Crystal  Space group  Functional  Volume [Å³/atom]
Sn4AuSb3  #31  PET-MAD-S 1.6 (machine-learned potential)  35.4
LiAg3Lu4Te8  P-3m1  PBEsol  26.5
Mg2PdGa3  P63/mmc  PBEsol  16.7
Cu2Ag6Fe  #69  MACE-MPA-0 (machine-learned potential)  16.2
Ag2Se3STa2O14  #6  rev-vdW-DF2  13.9
Sr3Al2SnGe  Imm2  r²SCAN+D3(BJ)-ATM  29.7
ordered Hf1.5Ti2.5Ru  #1  r²SCAN  17.6
Zr3Ti3Ta2N2  Fmmm  HSEsol  15.8